- NaCuS [Pnma]: r2SCAN meta-GGA magnetic moment 0.00 μB per atom